First-principles data

Hf$_2$Au$_3$Zn (P4mm); OFR2; atomic volume: 18 Å3/atom
ZrSiC$_2$ (P3m1), at p = 5 GPa; PET-OMat-S+D3(BJ) (machine-learned potential); lowest optical phonon frequency at Γ (imaginary shown as negative): 151.4 cm-1
TaTi$_2$Mo$_5$ (I4/mmm); HSE (remark: without LO-TO splitting); maximum zone-center phonon frequency (no LO-TO splitting): 302 cm-1
Cd3HgSeS2Te (Cm); PET-MAD-S 1.6 (machine-learned potential); formation energy from the elements: -0.6 eV per atom
CsTlGeCl$_5$Br (Imm2); rSCAN (remark: doubtful: it includes the strain energy of another functional's geometry); formation energy from the elements: -1.3 eV per atom
AlBrI$_2$ (P$\bar{1}$); HSE06+D3; a: 7.244 Å; unit-cell parameter b: 7.681 Å; c: 7.865 Å; mass density: 3.470 g/cm^3; average nearest-neighbor distance: 2.402 Å
w-BN (P63mc), +0.5% biaxial strain in the (11-20) plane; PET-OMat-S (machine-learned potential); strain energy per atom: 0.950 meV/atom; average in-plane normal stress (+ tensile, − compressive): 4.902 GPa
CaAg$_2$GaS$_4$ (I$\bar{4}$2m); HSE (remark: doubtful: it includes the strain energy of another functional's geometry); formation energy from the elements: -0.8 eV per atom
Ca3SeC3 (Cmmm); PBEsol+D4; orientationally averaged effective hole mass (harmonic average): 0.857 m₀; isotropic shear modulus μ (Hill approximation): 25.52 GPa; aggregate Young's modulus Y (VRH): 67.18 GPa; ν (Hill average): 0.316; polycrystalline longitudinal sound velocity: 5.873 km/s
InSbTe$_3$ (R3m), strained +3% in shear between [1$\bar{1}$00] and [0001]; vdW-DF-cx; density of electronic states g(E) within roughly 0.2 eV on either side of the Fermi level: 0.095 states/eV per atom
HfAu2 (I4/mmm); GGA-PBEsol; atomic volume: 18 Å3/atom
Sr2Si3Al (P-6m2); r²SCAN-L (remark: doubtful); density of electronic states g(E) within roughly 0.2 eV on either side of the Fermi level: 0.442 states/eV per atom